Simulation summary

- Li9SiGe2 (Immm): MACE-MPA-0 (machine-learned potential) volume 15 Å³/atom
- HfSTe (P3m1): rVV10 volume 27 Å³/atom
- MnFe2Co (Pmm2): GGA-PBEsol volume 11 Å³/atom
- PuTa2Rh9 (P-3m1): GGA-PBEsol volume 15 Å³/atom
- Pd5PtB4 (C2): MS-B86bl volume 12 Å³/atom
- Cs2CaCd2S4 (C2/m): r²SCAN+D3(BJ) volume 29 Å³/atom
- Ca2CuAu (Cmmm): SevenNet-0 (machine-learned potential) volume 23 Å³/atom
- TiW2Mn (F-43m): GGA-PBEsol volume 14 Å³/atom